Au2Pd2SnBi (Cmcm) was studied in r2SCAN meta-GGA, where its DOS within ~0.4 eV of E_F equals 0.444 states/eV per atom.
Within PBEsol+D3(BJ), In2B2PAsSb2 (Amm2) (remark: doubtful: it includes the strain energy of another functional's geometry) is found to have a formation energy per atom of 0.27 eV atom⁻¹.